First-principles data

HSE06+D3 gives Ga₃Zn₃Te₂SeI₃ [P31m] (on the lattice of Hg3Ga3Te2SeI3) a lowest optical phonon at the zone centre (negative if imaginary) of 44.90 cm⁻¹. DFT (PBEsol) predicts that Ag₂AuPt [R3m] has a lowest optical phonon at the zone centre (negative if imaginary) of 44.26 cm⁻¹. SevenNet-l3i5 (machine-learned potential) gives Ge2Sn4Se5Te [P3m1] (-1% biaxial strain in the (11-20) plane) a lowest optical phonon at the zone centre (negative if imaginary) of 24.14 cm⁻¹. r2SCAN meta-GGA predicts that InNaSe₂ [I4̄2d] (on the lattice of NaGaSe2) has a lowest optical phonon at the zone centre (negative if imaginary) of 41.87 cm⁻¹, a mean electronic relative permittivity of 5.046 and a long-wavelength refractive index (mean over directions) of 2.246.